Calculated properties

Compound & Space group & System & Theory & Theoretical band gap [eV] & observed \\
\hline
In3GaAl2P6 & P1 & - & HSE & 2.16 & - \\
Co2NiSi6 & No. 164 & (11-20) face, 5.6 Å slab & r2SCAN+rVV10 & 0.00 & - \\
ordered Si0.25Ge0.75 & No. 156 & (11-20) face, d_slab = 8.0 Å, hydrogen termination & r²SCAN & 1.65 & - \\
w-boron nitride & - & (10-10) face, 4.4 Å slab & HSEsol & 5.65 & bulk BN (hexagonal, P63/mmc): band gap 6.4 eV (approximate) \\
Cd3LaNaP4Zn & No. 6 & - & HSE06@PBE & 1.34 & - \\
NaMo3S3 & P63/m & (0001) surface, 11.1 Å film & DFT-LDA & 0.00 & - \\
CdHg2MgSTe3 & No. 6 & - & PBE0 & 1.43 & - \\
Mg5ZnO6 & P31m & - & HSE03 & 4.42 & - \\